Computed values

Crystal & Space group & System & Theory & Remark & Result \\
\hline
monoclinic TaNaBr6 & No. 12 & - & rVV10 & - & lowest optical phonon at the zone centre (negative if imaginary) 32.10 cm⁻¹ \\
2H-TaSe2 & No. 194 & point defect Sn_Se, 1/16 substitution & SevenNet-l3i5 (machine-learned potential) & doubtful: it includes the strain energy of another functional's geometry & substitution energy 2.13 eV \\
tetragonal CuTi3 & No. 123 & - & r²SCAN+rVV10 & - & density of states within about 0.4 eV of the Fermi level 0.952 states/eV per atom \\
hexagonal ordered Ba0.5Sr0.5Au2(11-20) slab & No. 191 & 7.1 Å thick & GGA-PBEsol & - & work function 3.36 eV \\
monoclinic AuLiP2 & No. 12 & - & GGA-PBEsol & doubtful: the gap is so narrow that the bands may be crossed or inverted & calculated smallest direct gap 1.148 eV \\
monoclinic NaOH & - & point defect V_H^{×}, supercell of 24 atoms & WC & - & calculated widest gap near the Fermi level 2.678 eV; calculated gap between filled and empty levels 0.282 eV \\
monoclinic Ti2LaKO6 & No. 12 & point defect V_O^{×} (2-fold site), supercell of 30 atoms & DD-r²SCANH & - & calculated widest gap near the Fermi level 3.934 eV; calculated gap between filled and empty levels 2.679 eV \\
hexagonal Al3RhMg3Si2(10-10) slab & No. 189 & 11.6 Å thick & optB88-vdW & - & calculated band gap 0.00 eV \\
tetragonal Pt5Fe4(110) slab & No. 139 & 11.4 Å thick & GGA-PBEsol & - & density of states within about 0.2 eV of the Fermi level 1.025 states/eV per atom; spin polarisation near the Fermi level -54.26 %; largest spin moment on one atom 3.152 μB \\
hexagonal In3Ti5 & No. 193 & point defect Ga_In, 1/12 substitution & rMS-RPBEl & - & density of states within about 0.4 eV of the Fermi level 1.116 states/eV per atom \\
Cs3RbNi2Bi4 & Amm2 & - & GGA-PBEsol & - & formation energy -0.24 eV per atom \\
tetragonal BiScSe(110) slab & No. 129 & 10.8 Å thick & GGA-PBEsol & - & work function 3.70 eV \\